Computed values

Crystal, System, Method, Frequency of the lowest Γ-point optical mode (negative values denote imaginary frequencies) [cm-1]
CuPt-ordered In0.5Ga0.5Sb, +1.5% biaxial strain in the (0001) plane, WC, 36.02